Simulation summary

compound; symmetry; theory; percent change of axes for 1 percent of volume (a); percent change of axes for 1 percent of volume (c)
TiTaAl; P63/mmc; r²SCAN; 0.33; 0.34